DFT-r2SCAN run on Ti6MoCo5 in Immm finished: largest atomic moment = 1.36 μB, magnetisation = 0.22 T, size of the spin polarisation at Fermi level = 60 %, lead of parallel spins over the best other order = 52 meV per magnetic atom
r²SCAN+U run on FeIrO4 in Cmmm finished: largest atomic moment = 3.91 μB, magnetisation = 0.00 T, size of the spin polarisation at Fermi level = 0.00 %, lead of parallel spins over the best other order = -5 meV per magnetic atom
DFT-r2SCAN run on Fe3Ni12Zn in Im-3m finished: largest atomic moment = 3.16 μB, magnetisation = 1.15 T, size of the spin polarisation at Fermi level = 36 %, lead of parallel spins over the best other order = 71 meV per magnetic atom
r²SCAN+U run on Ca3Ni2Ge3O12 in C2/c finished: largest atomic moment = 1.13 μB, magnetisation = 0.10 T, lead of parallel spins over the best other order = 1 meV per magnetic atom
DFT-r2SCAN run on BaIrO4 in P-1 (remark: the magnetic order is undecided) finished: largest atomic moment = 0.32 μB, magnetisation = 0.00 T, lead of parallel spins over the best other order = -1 meV per magnetic atom
r²SCAN+rVV10 run on TaCo5 in Cmmm finished: largest atomic moment = 1.76 μB, magnetisation = 1.08 T, size of the spin polarisation at Fermi level = 62 %, lead of parallel spins over the best other order = 102 meV per magnetic atom
DFT-r2SCAN run on CaCo2Si3 in I4/mmm (remark: the magnetic order is undecided) finished: largest atomic moment = 0.17 μB, magnetisation = 0.02 T, size of the spin polarisation at Fermi level = 2 %, lead of parallel spins over the best other order = 1 meV per magnetic atom
DFT-r2SCAN run on Mn3N in P6_322 finished: largest atomic moment = 3.11 μB, magnetisation = 0.00 T, size of the spin polarisation at Fermi level = 0.00 %, lead of parallel spins over the best other order = -100 meV per magnetic atom
r²SCAN+U run on PbCr2TeO8 in Cmmm finished: largest atomic moment = 2.44 μB, magnetisation = 0.00 T, lead of parallel spins over the best other order = -9 meV per magnetic atom
DFT-r2SCAN run on FeNi6 in R-3 finished: largest atomic moment = 3.11 μB, magnetisation = 1.12 T, size of the spin polarisation at Fermi level = 70 %, lead of parallel spins over the best other order = 65 meV per magnetic atom
r²SCAN+rVV10 run on Ba2InPb in Amm2 (remark: the magnetic order is undecided) finished: largest atomic moment = 0.09 μB, magnetisation = 0.04 T, size of the spin polarisation at Fermi level = 48 %
DFT-r2SCAN run on Ti4CoAg in P4/mmm (remark: the magnetic order is undecided) finished: largest atomic moment = 1.20 μB, magnetisation = 0.06 T, size of the spin polarisation at Fermi level = 6 %, lead of parallel spins over the best other order = 1 meV per magnetic atom